With r2SCAN on HSE06 geometries, we obtain for In on Ga's site next to interstitial F in wurtzite GaN (space group P63mc) (charge 0, spin 1/2, about C1 symmetry, nucleus: Ga with 4 N at 1.90 to 1.93 Å, 1.9 Å from the atom with the most spin) (remark: this charge is never the stable one; the sign means little, as η is near 1) a nuclear quadrupole coupling constant (NQCC) of gallium-69 of 14.5 MHz.
Calculations on Mo on Ga's site in β-Ga2O3 (space group C2/m) (charge +1, spin 1, on the Ga site with 6 O at a mean 2.00 Å, about C1 symmetry, nucleus: Ga with 6 O at 1.92 to 2.12 Å, 3.12 Å from the atom with the most spin) with HSE06 yield a nuclear quadrupole coupling constant (NQCC) of gallium-69 of 10.1 MHz, a η of 0.16, a Voronoi spin population of the atom of 0.009 electrons, a Ns↑ − Ns↓ in the atom's PAW sphere of 0.007 electrons, a l = 1 component of the spin population in the atom's PAW sphere of 0.003 electrons and an atomic d spin population ρd (PAW sphere) of 0.001 electrons.